HSE06 hybrid DFT gives CdGeO6Zn3 (#160) an electron effective mass m* of 0.21 m₀.

HSE06 hybrid DFT gives C2InSeZr4 (#187) an average DOS within approximately ±0.2 eV of the Fermi level of 0.160 states/eV per atom.

r2SCAN meta-GGA gives ordered Si0.5Ge0.5 (#44) (-2.4% equibiaxial strain in (001)) a volume of 22 A^3/atom.

DFT-LDA gives Cu4Pt (#12) a volume of 12 A^3/atom.